At the r2SCAN+rVV10 level, hexagonal CsS$_{2}$Yb [#194] shows a computed band gap in the presence of spin-orbit coupling of 0.00 eV. At the r²SCAN level, monoclinic Ca$_{8}$Mg$_{2}$Rh [#12] shows an unscreened intraband plasma energy of 2.96 eV, a lowest bare plasma energy over all polarisations of 2.76 eV, a lowest plasmon energy of 9.19 eV, a localised surface plasmon Q factor (−ε$_{1}$/ε$_{2}$) for 633 nm light of 1.1, a solar absorptance at zero transmittance of 30 % and a luminous transmittance T$_{lum}$ for a 10 nm thin film of 54 %. At the r²SCAN level, cubic AgF$_{12}$Rb$_{4}$Zn$_{3}$ [#229] shows an imaginary dielectric function ε$_{2}$ (interband only) at 3 eV of 0.11 and an imaginary dielectric function ε$_{2}$ (interband only) at 5 eV of 0.03. According to r²SCAN, orthorhombic MnSi$_{2}$Y [#62] has a Mn–Si nearest-neighbor distance of 2.38 Å, a shortest Si–Si distance of 2.41 Å and an Y–Si nearest-neighbor distance of 2.93 Å. At the r²SCAN level, Sr5Si6 [Cmmm] shows a Si 3p orbital occupancy per atom of 3.5 and a Si 3p-band center vs. E$_{F}$ (occupied states) of -2.98 eV. At the r²SCAN level, tetragonal CuGaNiPd [#119] shows an imaginary dielectric function ε$_{2}$ (interband only) at 0.5 eV of 13, an imaginary dielectric function ε$_{2}$ (interband only) at 0.75 eV of 14, an imaginary dielectric function ε$_{2}$ (interband only) at 1 eV of 21, an imaginary dielectric function ε$_{2}$ (interband only) at 1.25 eV of 21, an imaginary dielectric function ε$_{2}$ (interband only) at 1.5 eV of 19 and an imaginary dielectric function ε$_{2}$ (interband only) at 2 eV of 14. According to r²SCAN, orthorhombic Ba$_{4}$PtZn$_{3}$ [#25] has a computed band gap of 0.00 eV. According to r²SCAN, BaPt(SO4)2 [C2/m] has an elastic tensor component C$_{44}$ of 31.0 GPa, an elastic tensor component C$_{55}$ of 14.4 GPa, an elastic tensor component C$_{66}$ of 8.4 GPa, an elastic tensor component C$_{15}$ of 3.2 GPa, an elastic tensor component C$_{25}$ of -9.1 GPa and an elastic tensor component C$_{35}$ of -10.5 GPa. At the r²SCAN level, AgSnF6 [P-1] shows a Sn–F nearest-neighbor distance of 1.93 Å and an Ag–F nearest-neighbor distance of 2.11 Å. At the r²SCAN level, NiAs-type CuSn [#194] shows a Bader partial charge averaged over Cu sites of -0.28 e and a Bader partial charge averaged over Sn sites of 0.28 e. According to r²SCAN, orthorhombic CoPt$_{2}$Zr$_{6}$ [#38] has an ε′(633 nm) of -1.5 and an ε″(633 nm) of 22. According to r²SCAN, hexagonal CrRh$_{3}$ [#194] has a relative change in magnetic moment per unit volumetric strain, (dM/M)/(dV/V) of 1.81 and a bulk modulus (K) of 232 GPa.